Calculated properties

formula & space group & case & method & remark & formation energy per atom [eV per atom] & experiment \\
\hline
Cr$_4$Tl$_{13}$Sb$_4$ & I$\bar{4}$m2 & - & PBE & - & 0.17 & - \\
HfTiVN$_3$ & P$\bar{3}$m1 & P$\bar{3}$m1 chemical order, 33% hetero-pairs & PBEsol & - & -1.67 & - \\
CuAgBrI & R3m & - & MACE-MPA-0 (machine-learned potential) & - & -0.39 & - \\
In$_5$BP$_6$ & Cm & - & LDA & doubtful: it includes the strain energy of another functional's geometry & -0.14 & - \\
Sn$_3$Cd$_3$SeS$_2$Te$_3$ & Cm & - & rev-vdW-DF2 & doubtful: it includes the strain energy of another functional's geometry & -0.41 & - \\
SiSn & Pmma & - & PBEsol & - & 0.15 & - \\
AuAlAsI & R3m & - & PBEsol+D3(BJ) & - & -0.22 & - \\
SnBiSbTe4 & R3m & - & r²SCAN+SOC & doubtful: it includes the strain energy of another functional's geometry & -0.05 & - \\
Sr$_2$FeCoO$_6$ & Fm$\bar{3}$m & - & PBEsol & - & -1.98 & - \\
Cs$_2$Cu$_3$VF$_{12}$ & C2/m & - & PBE+U & - & -2.52 & - \\
niobium monocarbide & P$\bar{6}$m2 & - & PBE & - & -0.20 & NbC (fcc, Fm-3m): formation enthalpy = -140.6 kJ/mol (298 K) \\
tungsten mononitride & P6$_3$mc & - & PET-OMat-S (machine-learned potential) & - & -0.28 & WN (δ, WC-type, P-6m2): formation enthalpy = -24.5 kJ/mol (298 K) \\